DFT results

When Ir (space group Fm-3m) is calculated with PBEsol on rescaled r2SCAN geometries (remark: not checked against measurements), the bulk ballistic conductance per unit area along [011] at 300 K is 2.04 ×10¹⁵ S/m². We ran DFT (PBEsol) on CaF2 (space group Fm-3m) (fluorite phase, (111)[11-2] shear deformation with the remaining strain components free to relax) (remark: past the first instability in r2SCAN) and found that its true stress in shear at 17.5% strain is 7.65 GPa, its true stress in shear at 21% strain is 8.51 GPa, its true stress in shear at 23.2% strain is 8.73 GPa, its true stress in shear at 24.5% strain is 8.71 GPa, its true stress in shear at 25.4% strain is 8.51 GPa and its true stress in shear at 26.2% strain is 8.24 GPa.